Computed values

crystal; case; method; remark; result
T-phase (P42/nmc) ZrO₂ (101) film with 6 layers of metal ions and vacuum on both sides; La/F codoped, 1 La for Zr and 1 F for O per 45 Å² cell, first cation layer, clean, hkl relative to a 3.6 Å × 3.6 Å × 5.2 Å cell; r2SCAN+rVV10; not checked against measurements; "mean doping-induced bond-vector change in cation layer 1 from the dopant-side face 0.36 angstrom; mean doping-induced bond-vector change in cation layer 2 from the dopant-side face 0.12 angstrom; mean doping-induced bond-vector change in cation layer 3 from the dopant-side face 0.04 angstrom; mean doping-induced bond-vector change in cation layer 4 from the dopant-side face 0.01 angstrom; mean doping-induced bond-vector change in cation layer 5 from the dopant-side face 0.01 angstrom; mean doping-induced bond-vector change in cation layer 6 from the dopant-side face 0.01 angstrom"
a free-standing (101) film of 6 cation layers cut from tetragonal (P42/nmc) HfO2; indexed on a 3.6 × 3.6 × 5.2 Å cell, bare, doped with 2 Gd for Hf and 1 O vacancy per 45 Å² cell, dopants in the outermost cation layer; r2SCAN+rVV10; "not checked against measurements; the doped film is only metastable"; "mean doping-induced bond-vector change in cation layer 1 from the dopant-side face 0.41 angstrom; mean doping-induced bond-vector change in cation layer 2 from the dopant-side face 0.43 angstrom; mean doping-induced bond-vector change in cation layer 3 from the dopant-side face 0.11 angstrom; mean doping-induced bond-vector change in cation layer 4 from the dopant-side face 0.04 angstrom; mean doping-induced bond-vector change in cation layer 5 from the dopant-side face 0.01 angstrom; mean doping-induced bond-vector change in cation layer 6 from the dopant-side face 0.01 angstrom"
T-phase (P42/nmc) HfO₂ (101) film with 6 layers of metal ions and vacuum on both sides; Miller indices referred to the 3.6 × 3.6 × 5.2 Å cell, unpassivated, 1 Si_Hf per 45 Å² surface cell, dopants in the outermost cation layer; r2SCAN+rVV10; "not checked against measurements; the doped film is only metastable"; "mean doping-induced bond-vector change in cation layer 1 from the dopant-side face 0.79 angstrom; mean doping-induced bond-vector change in cation layer 2 from the dopant-side face 0.34 angstrom; mean doping-induced bond-vector change in cation layer 3 from the dopant-side face 0.15 angstrom; mean doping-induced bond-vector change in cation layer 4 from the dopant-side face 0.05 angstrom; mean doping-induced bond-vector change in cation layer 5 from the dopant-side face 0.02 angstrom; mean doping-induced bond-vector change in cation layer 6 from the dopant-side face 0.01 angstrom"
a free-standing (-111) film of 6 cation layers cut from monoclinic (P21/c) Hf0.5Zr0.5O2; Hf and Zr in alternate planes, with 2 H2O taken up on each face, doped with 1 Ti for Hf per 44 Å² cell, dopants in the second cation layer at the face with the higher vacuum level before doping; r2SCAN+rVV10; "not checked against measurements; sensitive to the arrangement of H"; "mean bond-vector displacement upon doping in cation plane 1, counted from the undoped film's higher-vacuum-level face 0.04 angstrom; mean bond-vector displacement upon doping in cation plane 2, counted from the undoped film's higher-vacuum-level face 0.08 angstrom; mean bond-vector displacement upon doping in cation plane 3, counted from the undoped film's higher-vacuum-level face 0.03 angstrom; mean bond-vector displacement upon doping in cation plane 4, counted from the undoped film's higher-vacuum-level face 0.01 angstrom; mean bond-vector displacement upon doping in cation plane 5, counted from the undoped film's higher-vacuum-level face 0.00 angstrom; mean bond-vector displacement upon doping in cation plane 6, counted from the undoped film's higher-vacuum-level face 0.01 angstrom"
free-standing (101)-oriented anatase TiO₂ film (I41/amd, 6 cation layers thick); 2×1 cell with bare faces: 2 Lu substituted for Ti, 1 V_O, 39 Å² cell, dopant layer = 2nd cation layer from the surface; r2SCAN+rVV10; not checked against measurements; "mean doping-induced bond-vector change in cation layer 1 from the dopant-side face 0.40 angstrom; mean doping-induced bond-vector change in cation layer 2 from the dopant-side face 0.75 angstrom; mean doping-induced bond-vector change in cation layer 3 from the dopant-side face 0.27 angstrom; mean doping-induced bond-vector change in cation layer 4 from the dopant-side face 0.07 angstrom; mean doping-induced bond-vector change in cation layer 5 from the dopant-side face 0.03 angstrom; mean doping-induced bond-vector change in cation layer 6 from the dopant-side face 0.01 angstrom"
substrate-free (0001) slab of 6 cation planes cut from hexagonal La₂O₃ (space group P-3m1); indexed on a 3.9 × 3.9 × 6.1 Å cell, 2×2 cell, bare, doped with 1 Si for La and 1 N for O per 53 Å² cell, dopants in the middle layers; r2SCAN+rVV10; not checked against measurements; "dopant-induced mean bond-vector change of cation layer 1 (counted from each surface and averaged over both faces) 0.17 angstrom; dopant-induced mean bond-vector change of cation layer 2 (counted from each surface and averaged over both faces) 0.19 angstrom; dopant-induced mean bond-vector change of cation layer 3 (counted from each surface and averaged over both faces) 0.39 angstrom"
substrate-free ZrO₂ film 6 cation layers thick, cut parallel to the (-111) plane of the monoclinic P21/c crystal; no surface passivation, Be incorporated on Zr sites of the second cation layer from the top, 1 per 44 Å² cell along with 1 oxygen vacancy; r2SCAN+rVV10; "not checked against measurements; includes a lasting rearrangement of the host; includes a move of the O vacancy to the surface"; "mean doping-induced bond-vector change in cation layer 1 from the dopant-side face 0.91 angstrom; mean doping-induced bond-vector change in cation layer 2 from the dopant-side face 0.53 angstrom; mean doping-induced bond-vector change in cation layer 3 from the dopant-side face 0.15 angstrom; mean doping-induced bond-vector change in cation layer 4 from the dopant-side face 0.07 angstrom; mean doping-induced bond-vector change in cation layer 5 from the dopant-side face 0.03 angstrom; mean doping-induced bond-vector change in cation layer 6 from the dopant-side face 0.02 angstrom"
freestanding (111)-oriented HfO₂ thin film 6 cation layers thick, cut from the ferroelectric orthorhombic Pca2_1 phase; polar axis c, with 1 × (OH⁻ added on the positive face and H⁺ added on the negative face), doped with 1 Al for Hf and 1 interstitial H per 45 Å² cell, dopants in the outermost cation layer at the polarization's positive face; r2SCAN+rVV10; not checked against measurements; "mean change on doping in the bond vectors of cation layer 1, counted from the polarization's positive face 0.38 angstrom; mean change on doping in the bond vectors of cation layer 2, counted from the polarization's positive face 0.08 angstrom; mean change on doping in the bond vectors of cation layer 3, counted from the polarization's positive face 0.02 angstrom; mean change on doping in the bond vectors of cation layer 4, counted from the polarization's positive face 0.01 angstrom; mean change on doping in the bond vectors of cation layer 5, counted from the polarization's positive face 0.00 angstrom; mean change on doping in the bond vectors of cation layer 6, counted from the polarization's positive face 0.00 angstrom"
a free-standing (100) film of 7 cation layers cut from rock salt (Fm-3m) MgO; 3×3 cell, bare, doped with 1 Zn for Mg per 79 Å² cell, dopants in the outermost cation layer; r2SCAN+rVV10; not checked against measurements; "mean doping-induced bond-vector change in cation layer 1 from the dopant-side face 0.01 angstrom; mean doping-induced bond-vector change in cation layer 2 from the dopant-side face 0.01 angstrom; mean doping-induced bond-vector change in cation layer 3 from the dopant-side face 0.00 angstrom; mean doping-induced bond-vector change in cation layer 4 from the dopant-side face 0.00 angstrom; mean doping-induced bond-vector change in cation layer 5 from the dopant-side face 0.00 angstrom; mean doping-induced bond-vector change in cation layer 6 from the dopant-side face 0.00 angstrom"
T-phase (P42/nmc) ZrO₂ (101) film with 6 layers of metal ions and vacuum on both sides; hkl for a, b, c = 3.6, 3.6, 5.2 Å, (1×2) lateral supercell, no adsorbates, 1 Si_Zr in each 91 Å² surface cell, dopants mid-film; r2SCAN+rVV10; not checked against measurements; "dopant-induced mean bond-vector change of cation layer 1 (counted from each surface and averaged over both faces) 0.08 angstrom; dopant-induced mean bond-vector change of cation layer 2 (counted from each surface and averaged over both faces) 0.10 angstrom; dopant-induced mean bond-vector change of cation layer 3 (counted from each surface and averaged over both faces) 0.14 angstrom"
free-standing rutile (P42/mnm) GeO₂(110) slab with 6 cation layers; 2×1 cell with bare faces: 2 La substituted for Ge, 1 V_O, 36 Å² cell, dopant layer = 2nd cation layer from the surface; r2SCAN+rVV10; not checked against measurements; "mean doping-induced bond-vector change in cation layer 1 from the dopant-side face 1.03 angstrom; mean doping-induced bond-vector change in cation layer 2 from the dopant-side face 1.20 angstrom; mean doping-induced bond-vector change in cation layer 3 from the dopant-side face 0.07 angstrom; mean doping-induced bond-vector change in cation layer 4 from the dopant-side face 0.02 angstrom; mean doping-induced bond-vector change in cation layer 5 from the dopant-side face 0.01 angstrom; mean doping-induced bond-vector change in cation layer 6 from the dopant-side face 0.00 angstrom"
T-phase (P42/nmc) HfO₂ (101) film with 6 layers of metal ions and vacuum on both sides; orientation indexed to a 3.6 × 3.6 × 5.2 Å cell, clean slab, 1 substitutional Ti at Hf sites in each 45 Å² lateral cell, dopants one cation layer below the surface; r2SCAN+rVV10; "not checked against measurements; the doped film is only metastable"; "mean doping-induced bond-vector change in cation layer 1 from the dopant-side face 0.24 angstrom; mean doping-induced bond-vector change in cation layer 2 from the dopant-side face 0.17 angstrom; mean doping-induced bond-vector change in cation layer 3 from the dopant-side face 0.08 angstrom; mean doping-induced bond-vector change in cation layer 4 from the dopant-side face 0.02 angstrom; mean doping-induced bond-vector change in cation layer 5 from the dopant-side face 0.01 angstrom; mean doping-induced bond-vector change in cation layer 6 from the dopant-side face 0.00 angstrom"
T-phase (P42/nmc) HfO₂ (101) film with 6 layers of metal ions and vacuum on both sides; indexed on a 3.6 × 3.6 × 5.2 Å cell, bare, doped with 2 N for O and 1 O vacancy per 45 Å² cell, dopants in the middle layers; r2SCAN+rVV10; "not checked against measurements; the doped film is only metastable"; "dopant-induced mean bond-vector change of cation layer 1 (counted from each surface and averaged over both faces) 0.18 angstrom; dopant-induced mean bond-vector change of cation layer 2 (counted from each surface and averaged over both faces) 0.27 angstrom; dopant-induced mean bond-vector change of cation layer 3 (counted from each surface and averaged over both faces) 0.17 angstrom"
unsupported w-ZnO(0001) film (P6_3mc, 7 cation layers); 2 × 2, OH⁻ and H⁺ adsorbed on the positive and negative faces respectively, 2 of each per cell, 1 Be for Zn per 36 Å² cell in the outermost cation layer on the negative side; r2SCAN+rVV10; not checked against measurements; "mean change on doping in the bond vectors of cation layer 1, counted from the polarization's positive face 0.00 angstrom; mean change on doping in the bond vectors of cation layer 2, counted from the polarization's positive face 0.00 angstrom; mean change on doping in the bond vectors of cation layer 3, counted from the polarization's positive face 0.01 angstrom; mean change on doping in the bond vectors of cation layer 4, counted from the polarization's positive face 0.01 angstrom; mean change on doping in the bond vectors of cation layer 5, counted from the polarization's positive face 0.02 angstrom; mean change on doping in the bond vectors of cation layer 6, counted from the polarization's positive face 0.05 angstrom"
substrate-free Hf₀.₅Zr₀.₅O₂ film 6 cation layers thick, cut parallel to the (-111) plane of the monoclinic P21/c crystal; Hf and Zr in alternate planes, bare, doped with 1 Ge for Hf per 44 Å² cell, dopants in the middle layers; r2SCAN+rVV10; not checked against measurements; "dopant-induced mean bond-vector change of cation layer 1 (counted from each surface and averaged over both faces) 0.04 angstrom; dopant-induced mean bond-vector change of cation layer 2 (counted from each surface and averaged over both faces) 0.07 angstrom; dopant-induced mean bond-vector change of cation layer 3 (counted from each surface and averaged over both faces) 0.17 angstrom"
a free-standing (101) film of 6 cation layers cut from tetragonal (P42/nmc) Hf0.5Zr0.5O2; indexed on a 3.6 × 3.6 × 5.2 Å cell, Hf and Zr in alternate planes, with 2 H2O taken up on each face, doped with 1 La for Hf and 1 interstitial H per 45 Å² cell, dopants in the outermost cation layer at the face with the higher vacuum level before doping; r2SCAN+rVV10; "not checked against measurements; sensitive to the arrangement of H"; "mean bond-vector displacement upon doping in cation plane 1, counted from the undoped film's higher-vacuum-level face 0.35 angstrom; mean bond-vector displacement upon doping in cation plane 2, counted from the undoped film's higher-vacuum-level face 0.16 angstrom; mean bond-vector displacement upon doping in cation plane 3, counted from the undoped film's higher-vacuum-level face 0.06 angstrom; mean bond-vector displacement upon doping in cation plane 4, counted from the undoped film's higher-vacuum-level face 0.01 angstrom; mean bond-vector displacement upon doping in cation plane 5, counted from the undoped film's higher-vacuum-level face 0.00 angstrom; mean bond-vector displacement upon doping in cation plane 6, counted from the undoped film's higher-vacuum-level face 0.00 angstrom"
a free-standing (110) film of 6 cation layers cut from rutile (P42/mnm) SnO2; 2×1 cell, bare, doped with 2 N for O and 1 O vacancy per 43 Å² cell, dopants in the middle layers; r2SCAN+rVV10; not checked against measurements; "dopant-induced mean bond-vector change of cation layer 1 (counted from each surface and averaged over both faces) 0.03 angstrom; dopant-induced mean bond-vector change of cation layer 2 (counted from each surface and averaged over both faces) 0.04 angstrom; dopant-induced mean bond-vector change of cation layer 3 (counted from each surface and averaged over both faces) 0.26 angstrom"
antipolar Pbca HfO₂ (001) slab in vacuum (6 cation layers); (hkl) on the 10.0 × 5.2 × 5.0 Å cell, no adsorbates, 1 La replacing Hf plus 1 H interstitial per 52 Å² in-plane cell, dopants in the outermost cation plane; r2SCAN+rVV10; not checked against measurements; "mean doping-induced bond-vector change in cation layer 1 from the dopant-side face 0.24 angstrom; mean doping-induced bond-vector change in cation layer 2 from the dopant-side face 0.06 angstrom; mean doping-induced bond-vector change in cation layer 3 from the dopant-side face 0.02 angstrom; mean doping-induced bond-vector change in cation layer 4 from the dopant-side face 0.01 angstrom; mean doping-induced bond-vector change in cation layer 5 from the dopant-side face 0.00 angstrom; mean doping-induced bond-vector change in cation layer 6 from the dopant-side face 0.00 angstrom"